Q: What does DFT-r2SCAN give for beta-disodium disulfide (P6$_{3}$/mmc, no. 194) (biaxially strained by +3% in the (0001) plane)?
A: The out-of-plane strain ε$_{⊥}$ for the (0001) orientation is -1.161 %.